B2NAs (Pm), Si substituting for B (site 6 of 6), 16.7% Si by WC → density of states within about 0.4 eV of the Fermi level 0.166 states/eV per atom
orthorhombic In2Ga2P3As (Cmm2) by GGA-PBE → lattice constant a 8.150 Å, lattice constant b 8.178 Å, lattice constant c 5.823 Å, density 4.595 g/cm³, mean distance to the nearest neighbour 2.466 Å, mean distance from Ga to its 4 nearest neighbours 2.440 Å
tetragonal InAl2As3(100) slab (I-4m2), 6.2 Å film by HSE06@PBE → electron affinity 4.70 eV
trigonal Zn3SSeTe (P3m1), neutral Te_S center, 24-atom cell by HSE06@PBE → theoretical widest gap near the Fermi level 1.453 eV, theoretical gap between filled and empty levels 1.453 eV
monoclinic ordered Cd0.5Zn0.5Se(010) slab (Cm), 4.1 Å film by GGA-PBEsol → surface energy 0.28 J/m2
InGaNAs, film with its surfaces parallel to the (11-20) planes, about 8 Å thick (on the ordered crystal's own axes), with Sb for the outermost As by HSE06 hybrid DFT → theoretical smallest direct gap 0.996 eV
ferroelectric LN(11-20) slab, 5.1 Å film by GGA-PBE → ionization potential 6.31 eV
w-boron nitride(10-10) slab, 6.6 Å film by HSE06@PBE → theoretical band gap 5.50 eV [observed: bulk BN (hexagonal, P63/mmc): band gap 6.4 eV (approximate)]
Ti2CoCu (P21/m) by PET-OMat-S (machine-learned potential) → volume 13.9 Å³/atom
ScIn2GaO6 (R3), Pb substituting for Ga, 1 in 4 by GGA-PBEsol → largest spin moment on one atom 0.183 μB
rhombohedral ordered Sn0.5Ge0.5 (R-3m), Sb_Sn center, 1 in 14 by GGA-PBE (remark: doubtful: it includes the strain energy of another functional's geometry) → substitution energy 0.06 eV
B2 iron monoaluminide(110) slab, 4.0 Å film by PW91 (remark: doubtful: it includes the strain energy of another functional's geometry) → surface energy 1.79 J/m2
tantalum(V) oxide, film with its surfaces parallel to the (010) planes, about 13 Å thick, with Se for the outermost O by GGA-PBEsol (remark: doubtful: the cell's symmetry or starting geometry may have kept it from a lower structure) → work function 4.39 eV
tetragonal Ta4RuNi (I422) by MACE-MPA-0 (machine-learned potential) → lowest optical phonon at the zone centre (negative if imaginary) 49.62 cm⁻¹
β-Ge3N4 (P63/m), neutral Cu interstitial, 28-atom cell, N-rich by PBEsol+D3(BJ) (remark: doubtful: it includes the strain energy of another functional's geometry) → formation energy 2.98 eV
rhombohedral Li2TaNbO6 (R-3), Hf_Ta center, 1 in 4 by GGA-PBEsol → mean distance from the doped site to its 6 nearest neighbours 2.055 Å, change in volume per atom 0.985 %